Calculated properties

PBE+U gives Gd$_{2}$NiIn$_{10}$ [I4/mmm] a largest spin moment on one atom of 6.990 μB.
LDA gives PtPd$_{2}$NiSi$_{4}$ [Pm] a volume of 13.8 Å³ per atom.
SevenNet-l3i5 (machine-learned potential) predicts that In$_{4}$P$_{3}$As [P3m1] has an elastic constant C44 of 27.00 GPa.
LDA predicts that Ti$_{4}$TeS$_{3}$ [P$\bar{6}$m2] (under +1.5% shear between [1$\bar{1}$00] and [11$\bar{2}$0]) has a calculated band gap of 0.00 eV.
GLLB-SC gives a two-dimensional structure of gallium monoselenide a calculated smallest direct gap of 3.515 eV.
PBE+SOC gives half-Heusler TiPtGe [F$\bar{4}$3m] (under biaxial strain of +1.6% in the (001) plane) a hole mass (harmonic mean over directions) of 0.653 m_e.
SevenNet-l3i5 (machine-learned potential) gives Pb$_{2}$TiSnO$_{6}$ [P4/mmm] a bulk modulus of 153 GPa.
PBEsol gives cubic caesium tin bromide (under biaxial strain of +2.4% in the (001) plane) a mean electron effective mass of 0.11 electron masses.
LDA gives InGaP2 [P-4m2] (on the lattice of InGaAs2) a shear modulus (Hill average) of 38.52 GPa, a Young's modulus (Hill average) of 90.13 GPa, an elastic constant C11 of 101.2 GPa, an elastic constant C12 of 7.32 GPa and an elastic constant C13 of 26.82 GPa.
PBE predicts that PtCu$_{2}$Ga$_{2}$ [R3m] (lattice fixed to that of PtCu$_{2}$Al$_{2}$) has a mean distance to the nearest neighbour of 2.597 Å and a mean distance from the Ga site to its 12 nearest neighbours of 2.715 Å.
PBEsol gives Mg$_{2}$ZnO$_{3}$ [P$\bar{3}$m1] a hole mass (harmonic mean over directions) of 1.068 m_e.
PBEsol gives PbHgSSe [P4/mmm] a formation energy of -0.32 eV per atom.
r²SCAN predicts that AuAg$_{12}$In$_{3}$ [Pmmm] has a lattice constant a of 4.175 Å, a lattice constant b of 5.913 Å, a lattice constant c of 11.75 Å, a density of 10.51 g/cm³, a mean distance to the nearest neighbour of 2.919 Å and a shortest distance from Ag to its first shell of neighbours of 2.884 Å.
GLLB-SC gives tetragonal calcium titanium trioxide perovskite (under biaxial strain of -2.4% in the (001) plane) a calculated smallest direct gap of 4.512 eV. As measured, unstrained CaTiO3 (orthorhombic perovskite, Pnma) has a smallest direct gap of 3.5 eV (Gamma-Gamma, approximate).
PBE predicts that FeCoPdNi [Pmmm] (under biaxial strain of -3% in the (100) plane) has a calculated band gap of 0.00 eV.
r2SCAN+rVV10 predicts that Si$_{3}$C [P3m1] has a volume of 14.6 Å³ per atom.